crystal  method  remark  adsorption energy per atom of the first monolayer, free-atom reference (positive = exothermic) [eV]  energy change per atom on swapping the first monolayer with the substrate's outermost layer [eV]
pseudomorphic Pd film on Au(110)  RPBE  the same calculation in r2SCAN+rVV10 missed its lab check on wetting  2.94  -0.24
pseudomorphic Pd film on Nb(100)  RPBE  the same calculation in r2SCAN+rVV10 missed its lab check on wetting  4.36  1.46